{"formula": "CoCu3", "sg": "P-6m2", "case": "(11-20) surface, thickness t = 7.5 Å", "xc": "PBEsol", "surface energy [J/m2]": 2.1}
{"formula": "Rb2NaMnF6", "sg": "I4/mmm", "case": "(100) surface, thickness t = 11.7 Å", "xc": "PBEsol", "electron affinity [eV]": 4.2}
{"formula": "TiAu4Zn3", "sg": "Cmmm", "xc": "PBEsol", "calculated band gap [eV]": 0.0}
{"formula": "BeCd3S4", "sg": "P-43m", "case": "Te substituting for S, 1 in 16", "xc": "PBEsol", "substitution energy [eV]": 1.0}
{"formula": "CaZnGa3", "sg": "I-4m2", "case": "neutral Ga vacancy (5-fold site), cell size N_atoms = 25", "xc": "PBEsol", "density of states within about 0.4 eV of the Fermi level [states/eV per atom]": 0.314}
{"formula": "Zn8SSe7", "sg": "P3m1", "case": "neutral Se vacancy (site 7 of 7), 48-atom supercell, elemental reference states", "xc": "HSE06", "remark": "doubtful: it includes the strain energy of another functional's geometry", "formation energy [eV]": 3.7}
{"formula": "Co6NiAgCu4", "sg": "Cm", "xc": "PBEsol", "energy of mixing from Co3AgCu2 and Co3NiCu2 in the Amm2 structure [meV/atom]": 11.92, "Poisson's ratio (Hill average)": 0.323, "longitudinal speed of sound in a polycrystal [km/s]": 5.559, "transverse speed of sound in a polycrystal [km/s]": 2.844, "elastic Debye temperature [K]": 422.6}
{"formula": "SrCuNiF6", "sg": "C2", "case": "(100) surface, thickness t = 10.8 Å", "xc": "r2SCAN", "electron affinity [eV]": 5.5}
{"formula": "Sc4Rh3Cu", "sg": "P4/mmm", "case": "(110) surface, thickness t = 11.2 Å", "xc": "r2SCAN+SOC", "work function [eV]": 3.9}
{"formula": "Fe5Si", "sg": "P4/mmm", "case": "Ge on the Si site, on 1 of 4 sublattice sites", "xc": "PBEsol", "density of states within about 0.4 eV of the Fermi level [states/eV per atom]": 1.011, "spin polarisation near the Fermi level [%]": 25.73, "net spin moment of the cell [μB]": 36.31, "largest spin moment on one atom [μB]": 2.429}
{"formula": "Sr2Ir2Si", "sg": "C2/c", "xc": "r2SCAN", "lattice constant a [Å]": 9.859, "lattice constant b [Å]": 6.190, "lattice constant c [Å]": 7.442, "density [g/cm³]": 8.731, "mean distance to the nearest neighbour [Å]": 2.699, "β of the conventional cell [°]": 100.1}
{"formula": "SrAg2Zn2", "sg": "P4/nmm", "case": "(100) surface, thickness t = 6.7 Å", "xc": "optB88-vdW", "remark": "doubtful: it includes the strain energy of another functional's geometry", "surface energy [J/m2]": 0.8}
{"formula": "Ba2InO3Br", "sg": "P4/nmm", "case": "neutral O vacancy (next to 2 In), cell size N_atoms = 28", "xc": "HSE06", "largest shift of a host atom [Å]": 0.325}
{"formula": "Ir7Al", "sg": "Fm-3m", "case": "neutral Al vacancy, cell size N_atoms = 32", "xc": "optPBE-vdW", "remark": "doubtful", "density of states within about 0.4 eV of the Fermi level [states/eV per atom]": 0.875}
{"formula": "ZrTiMo2C4", "sg": "C2/m", "case": "(010) surface, 7.7 Å film", "xc": "PBEsol", "density of states within about 0.2 eV of the Fermi level [states/eV per atom]": 0.544}
{"formula": "K2PdS2", "sg": "Pbam", "case": "(100) surface, thickness t = 13.6 Å", "xc": "PBEsol", "electron affinity [eV]": 3.2}
{"formula": "Cu2MoSe4", "sg": "P-42m", "case": "free-standing 2D crystal, N = 2 layers", "xc": "optPBE-vdW", "electron affinity [eV]": 4.5}
{"formula": "Ti2Sn2SSe7", "sg": "P1", "case": "neutral Se vacancy (site 4 of 5), 36-atom cell, from the pure elements", "xc": "rVV10", "formation energy [eV]": 0.6}
{"formula": "silica (SiO2)", "sg": "P1", "case": "neutral B interstitial, 24-atom cell, Si-rich growth conditions", "xc": "PBEsol+D3(BJ)", "remark": "doubtful: it includes the strain energy of another functional's geometry", "formation energy [eV]": 3.6}
{"formula": "YPdBC", "case": "(100) thin film, thickness ≈ 9 Å, indices referred to the ordered cell, Pt substituted for the outermost Pd", "xc": "PBEsol", "density of states within about 0.2 eV of the Fermi level [states/eV per atom]": 0.262}
{"formula": "FeCo6Ni5", "sg": "Immm", "case": "(001) surface, thickness t = 5.2 Å", "xc": "PBEsol", "density of states within about 0.2 eV of the Fermi level [states/eV per atom]": 1.508, "spin polarisation near the Fermi level [%]": -81.10, "largest spin moment on one atom [μB]": 2.493}
{"formula": "AlB2", "sg": "P6/mmm", "case": "As substituting for Al, 1 in 18", "xc": "PET-OMat-S (machine-learned potential)", "substitution energy [eV]": 2.9}
{"formula": "Mg2PbF6", "sg": "P-31m", "case": "neutral Mg vacancy, cell size N_atoms = 27", "xc": "r2SCAN", "mean outward shift of the defect site's first shell of neighbours [Å]": 0.280, "largest shift of a host atom [Å]": 0.287}
{"formula": "Ba4AsP", "sg": "P4/mmm", "case": "(101) surface, thickness t = 4.4 Å", "xc": "r2SCAN", "mean distance to the nearest neighbour [Å]": 3.379, "distance between the film's outermost nuclei [Å]": 2.680, "shortest distance between two atoms [Å]": 3.344}